crystal; space group; case; functional; surface energy [J m-2]
LaTaN2F2; Cmc2_1, #36; (110) surface plane, 7.5 Å film; PBE; 0.8